DFT results

When a surface Si atom (bonded to 3 N, and to O of the adsorbate; 0.2 Å above the adsorbate-free surface's top heavy atom) beside intact adsorbed MeOH on adsorbate-free β-Si3N4(10-10) (surface concentration Γ = 0.76 nm⁻²) is calculated with r2SCAN+rVV10, the shortest bond length Si-N is 1.65 Å, the longest bond length Si-N is 1.68 Å and the bond length Si-O (to the adsorbate) is 1.82 Å.